First-principles data

According to r2SCAN+rVV10, RuO4 adsorbed on a full inhibitor layer of pivalic acid (bound by tBuCOOH → C5H9O2* + ½ H2; 3.4 per nm²) on bare Cu(111) slab (1.48 nm² cell) (remark: the inhibitors move aside, over an unknown barrier) has a shortest distance from the molecule's O to the surface's Cu of 1.95 Å, a height of the precursor's Ru above the undisturbed layer's top heavy atom of -2.4 Å and a net Bader charge of the adsorbed molecule of -2.02 e.